First-principles data

Calculations on orthorhombic InCuLa2S5 [Cmc2_1, orthorhombic] with r²SCAN yield a calculated smallest direct gap of 0.49 eV.
Calculations on monoclinic DyPmRb2Se4 [P2/m, monoclinic] with HSE06 (remark: 4f levels left out) yield a calculated smallest direct gap of 2.65 eV.
With HSE06, we obtain for tetragonal SnInNaSe4 [I-4, tetragonal] a calculated smallest direct gap of 2.47 eV, a calculated E_gap with SO coupling of 2.38 eV and a calculated minimum direct band gap with spin-orbit coupling of 2.38 eV.
Calculations on monoclinic Pu3FeTl2O12 [C2/m, monoclinic] with r²SCAN yield a calculated smallest direct gap of 0.90 eV and a calculated E_gap with SO coupling of 0.65 eV.
With HSE06, we obtain for triclinic CeAgNa2Cl8 [P-1, triclinic] a calculated smallest direct gap of 1.64 eV.
With r2SCAN+rVV10, we obtain for monoclinic Fr2SiS4 [C2/m, monoclinic] a calculated smallest direct gap of 2.96 eV, a calculated E_gap with SO coupling of 2.95 eV and a calculated minimum direct band gap with spin-orbit coupling of 2.95 eV.
Calculations on K2Fe(SeO4)2·2H2O [P-1] with HSE06 yield a calculated smallest direct gap of 3.14 eV.
With GW (G0W0 from HSE06), we obtain for triclinic SnIn5Sb3Te [P1, triclinic] a calculated smallest direct gap of 0.29 eV, a Z factor at the valence band edge of 0.75 and a Z factor at the conduction band edge of 0.76.
With HSE06, we obtain for rhombohedral Ir3ZnBa4O12 [R-3m, rhombohedral] a calculated smallest direct gap of 0.81 eV.
With HSE06, we obtain for BaZn2(PO4)2 [P21/c] a calculated smallest direct gap of 6.12 eV and a calculated E_gap with SO coupling of 6.12 eV.
With HSE06, we obtain for monoclinic RuRhO4 [P2_1/c, monoclinic] a calculated smallest direct gap of 0.42 eV.
With HSE06, we obtain for orthorhombic ZrCuCsSeS2 [Cmcm, orthorhombic] a calculated smallest direct gap of 1.20 eV and a calculated E_gap with SO coupling of 1.19 eV.
Calculations on orthorhombic NiLi2Cl5 [Cmcm, orthorhombic] with HSE06 yield a calculated smallest direct gap of 1.25 eV.
With HSE06, we obtain for orthorhombic NH4ZrSnF7 [Pmna, orthorhombic] a calculated smallest direct gap of 5.41 eV, a calculated E_gap with SO coupling of 5.21 eV and a calculated minimum direct band gap with spin-orbit coupling of 5.41 eV.
Calculations on monoclinic C14H10N2Se [C2/c, monoclinic] with HSE06 yield a calculated smallest direct gap of 3.62 eV and a calculated E_gap with SO coupling of 3.57 eV.
Calculations on orthorhombic GaHgNa2F8 [Cmmm, orthorhombic] with r²SCAN yield a calculated smallest direct gap of 0.80 eV and a calculated E_gap with SO coupling of 0.74 eV.